tetragonal Re1 Ta4 in I4/m by r2SCAN → average volume per atom 17 Å^3/atom
trigonal Hf6 N6 S2 Te1 in P-31m by LDA (remark: doubtful) → harmonic mean of the directional hole effective masses 0.399 m_e